First-principles data

compound	space group	case	theory	remark	result
ordered AgCl0.5I0.5	I-42d	-	optPBE-vdW	-	CBM effective mass 0.22 m_0
Ca3Cu4 intermetallic	R-3	substitutional Ag impurity at the Cu site (Ag_Cu) (site 1 of 3), substituted fraction x = 1/16	WC	doubtful: it includes the strain energy of another functional's geometry	substitution energy -0.45 eV
In2Al6As6BiSb	Cm	-	PET-MAD-S 1.6+D3(BJ) (machine-learned potential)	-	transverse wave speed cT in a polycrystalline solid 2.551 km/s; elastic Debye temperature θD 286.7 K
TiMoCo6	P4/mmm	Fe substituting for Co (next to 8 Co, 2 Mo and 2 Ti), 1 in 24	r²SCAN	doubtful: the cells may be in different spin or electronic states, so their differences needn't come from the stated change	a-axis length 3.580 Å; c 7.119 Å; average distance from the impurity site to the 12 nearest atoms 2.540 Å; change in cell volume per atom 2.319 %